Task: estimate the PBE result for the (10-10) surface of HfNi2Sb [P63/mmc] (11.0 Å film).
Answer: surface energy per unit area 1.96 J/m^2

Task: estimate the RPBE result for Ag substituting for Si in HfSiO4 [F-43m] (1 in 4).
Answer: net magnetic moment of the simulation cell (spin only) 1 Bohr magnetons and largest local magnetic moment (spin contribution) 0.177 Bohr magnetons